Compound, Symmetry, System, Method, Remark, Result
gas-phase dissociative electron attachment e⁻ + WCl5(NCMe) → WCl5⁻ + MeCN, -, NCMe: acetonitrile, PBE0-D3(BJ)//ωB97X-D3(BJ), not checked against measurements, thermochemical threshold at 0 K -2.45 eV
gas-phase electron-impact dissociative ionization e + CoO(OH) → CoO⁺ + OH + 2e, -, -, CCSD(T)//ωB97X-D3(BJ), not checked against measurements; some of this molecule's thresholds have a large triples correction, thermochemical threshold at 0 K 12.66 eV
"calcium- and germanium-codoped wurtzite GaN, with 8.33% and 8.33% of cation sites occupied, respectively", -, "no applied stress, one SQS realization with cell contents Ga40Ca4Ge4N48", r2SCAN+rVV10, -, mass density 5.767 g/cm³; effective polar phonon frequency perpendicular to c 530 cm-1; effective polar phonon frequency along c 508 cm-1
rock-salt SbSn, "Fm-3m, no. 225", -, PBEsol + Boltzmann transport with electron-phonon scattering, "the same calculation in r2SCAN missed its lab check; without dispersion, so weakly bound layers or chains may lie too far apart", "intrinsic (phonon-limited) resistivity ρ at 295 K 9.20 μΩ-cm; electron mean free path at 295 K, ρλ/ρph 9.65 nm"
"amorphous multicomponent oxide with In, Ga and Zn cations in a mole ratio of 1:1:2", -, "O atom (bonded to 1 In and 2 Ga at 1.87 to 2.09 Å), sample 3, generated by quenching, no defect introduced", r2SCAN with semicore states, such values missed their lab check; a learned potential made the glass, ¹⁷O NMR quadrupolar coupling parameter C_Q 3.75 MHz
amorphous hydrogenated silicon nitride (SiN:H) with 20 atomic percent hydrogen (simulation cell Si44N62H26), -, "reaction Si-N + H2 → Si-H + H-N of one molecule with one Si-N bond, representative scissile bond of 1.71 Å, attacked Si center 4-fold coordinated by N, departing N 3-fold by Si, angled 111° and 131° from that bond", rev-vdW-DF2 on r2SCAN+rVV10 geometries, "barely checked against measurements; the glass is a bond-switching model; other bonds change too; probably about 0.2 eV too low, to judge by coupled cluster on molecules; the highest of 2 saddles; the attacked bond doesn't fully break", energy of the activated complex relative to the free gas and the bare glass 2.41 eV; energy barrier relative to the most stable pre-reaction complex at the bond 1.97 eV
CN4Si2, "Aea2, no. 41", interstitial B (B_i), r²SCAN, the spin is unsure; a lower state may be missing, N_unpaired (q = +3) 0.0; N_unpaired (q = +1) 0.0; N_unpaired (q = 0) 1; N_unpaired (q = -1) 0.0; N_unpaired (q = -2) 1; N_unpaired (q = -3) 0.0
"amorphous Si3N4, surface groups: 4.3 NH2/nm² + 4.3 NH/nm²", -, "tetrakis(dimethylamido)hafnium adsorbed on a full inhibitor layer of trichloro(propyl)silane (bound by Si(nPr)Cl3 + H* → SiC3H7Cl2* + HCl; 2.6 per nm²), less one molecule per cell,, 1.16 nm² supercell", rev-vdW-DF2//r2SCAN+rVV10, not checked against measurements; a better pose may have been missed; one patch of a glass that a learned potential made; the slab has a lower form, molecular adsorption energy (negative if bound) -0.56 eV
Bi diffusion along the Σ9 (221)[1-10] symmetric tilt grain boundary in fcc Cu, -, -, RPBE, the same calculation in r2SCAN missed its lab check, solute segregation energy from the preferred site in bulk copper (negative for binding) -0.99 eV
"m-HfO2 (-111) slab in vacuum (P21/c, 5 cation layers)", -, "3 NH3(ads) per side per cell, cell area 44 Å²", r2SCAN+rVV10, not checked against measurements, "interlayer spacing between cation layers 1 and 2 (numbered from the surface, averaged over both faces) 3.141 Å; interlayer spacing between cation layers 2 and 3 (numbered from the surface, averaged over both faces) 3.143 Å"
oxidation of the Ge–Si bond in GeH2(SiH3)-SiH3 (a cluster model of SiGe) by aqueous H2O2 in the presence of F⁻, -, stepwise oxidation by 1 molar preassociated etchant with 3 added explicit waters, LC-ωPBE-D3(BJ)/SMD//B3LYP-D4, this method missed its lab check, "reactant-complex free energy at 25 °C, referenced to the free reactants 24.0 kJ mol⁻¹; ΔG‡(TS1) vs. separated reactants (Si–F formation, 25 °C) 49.6 kJ mol⁻¹; ΔG for forming the first intermediate from the separated reactants at 25 °C, prior to bond cleavage 50.5 kJ mol⁻¹; Gibbs free energy of TS2 (Ge–Si bond cleavage) relative to the separated reactants at 25 °C 76.0 kJ mol⁻¹; free-energy change at 25 °C from the separated reactants to the second intermediate (in which the bond is broken and the site left vacant) 72.6 kJ mol⁻¹; Gibbs energy of the third intermediate relative to the separated reactants (with the bond broken and nothing in its place, 25 °C) 69.2 kJ/mol"
amorphous ZrO2 on an amorphous Al2O3 substrate, -, O atom (bonded to 4 Al at 1.80 to 2.04 Å; 4.4 Å from the defect's centre; 4.1 Å into the amorphous Al2O3 from the interface) at an O vacancy (charge +2; 3.1 Å into the amorphous Al2O3 from the interface) in a stack, PBEsol ΔSCF on HSE06 geometries, atoms' shifts narrowly missed their lab check; one small model of the interface; includes a wider rearrangement of the stack; atoms move off their sites; the defect has rebonded away from its first site; includes this model's interface dipole, "ΔBE(O 1s), final-state component, w.r.t. avg. BE inside defect-free a-ZrO2 1.10 eV"
an isolated pair of neutral H and Pt atoms, -, "lowest electronic state found, head-on collision, by centre-of-mass energy", scalar-relativistic MP2, not checked against measurements, r_min(E = 300 eV) 0.3739 Å; r_min(E = 1000 eV) 0.225 Å; r_min(E = 3000 eV) 0.1313 Å
LuNi2Si2, "I4/mmm, no. 139", cell and coordinates from the r²SCAN meta-GGA, r2SCAN + spin-orbit coupling, -, areal ballistic conductance for transport normal to the (001) plane 0.873 ×10¹⁵ S/m²; areal ballistic conductance for transport normal to the (100) plane 0.697 ×10¹⁵ S/m²; areal ballistic conductance for transport normal to the (110) plane 0.665 ×10¹⁵ S/m²; areal ballistic conductance for transport normal to the (101) plane 0.740 ×10¹⁵ S/m²; areal ballistic conductance for transport normal to the (111) plane 0.694 ×10¹⁵ S/m²
CHCHCHC(a) → CHCHC(a) + CH(a) at the Al-terminated RuAl(100) surface, -, -, harmonic transition-state theory on optB88-vdW//rev-vdW-DF2, the same calculation in rev-vdW-DF2 missed its lab check on barriers, log10(kf/s⁻¹) at 200 °C -0.9; log10(kf/s⁻¹) at 300 °C 1.5; log10(kf/s⁻¹) at 400 °C 3.2; base-10 logarithm of the per-site reverse rate constant in s⁻¹ at 300 °C and unit coverages 5.7
gaseous Si2H3, -, name: disilenyl radical, ωB97M-V//ωB97X-D3(BJ), not checked against measurements, vertical ionization energy 8.35 eV; vertical electron affinity 2.04 eV; vertical detachment energy (VDE) of the anion 2.18 eV